Computed values

Q: What does HISS give for Mn substituting for Co in CoAl5 (I4/mcm, tetragonal) (substituted fraction x = 1/4)?
A: The density of states within about 0.4 eV of the Fermi level is 0.262 states/eV per atom, the spin polarisation near the Fermi level is -15.12 %, the net spin moment of the cell is 2.441 μB and the largest spin moment on one atom is 2.923 μB.

Task: estimate the WC result for Cd substituting for Pt in L1₁-ordered PtCu (25% Cd doping).
Answer: density of states within about 0.4 eV of the Fermi level 0.498 states/eV per atom

Q: What does mBEEF give for W substituting for Ti in TiNb2Ga4 (I4/mmm, tetragonal) (substituted fraction x = 1/4)?
A: The density of states within about 0.4 eV of the Fermi level is 0.457 states/eV per atom.

Q: What does DFT-r2SCAN give for Ta5Ru6Cu (Immm)?
A: The density of states within about 0.4 eV of the Fermi level is 0.702 states/eV per atom.

Task: estimate the HISS result for HgSnBi2 (Fm-3m, cubic).
Answer: density of states within about 0.4 eV of the Fermi level 0.558 states/eV per atom

Task: estimate the DFT-PBEsol result for Rh2Co3 (P-6m2).
Answer: density of states within about 0.4 eV of the Fermi level 1.226 states/eV per atom, spin polarisation near the Fermi level -15.62 % and largest spin moment on one atom 1.739 μB

Q: What does DFT-HSE06 give for Y3Rh2AgIn3 (P-62m, hexagonal)?
A: The density of states within about 0.4 eV of the Fermi level is 0.476 states/eV per atom.

Task: estimate the DFT-PBEsol result for a neutral interstitial N atom in NiAu2Zn (P4/mmm, tetragonal) (32-atom simulation cell).
Answer: density of states within about 0.4 eV of the Fermi level 0.419 states/eV per atom